At the r2SCAN meta-GGA level, Ti2GeSi3 in C2 (remark: +1.51 eV and +0.90 eV on other faces) shows an adsorption energy of H less that of CO by r2SCAN of 1.52 eV.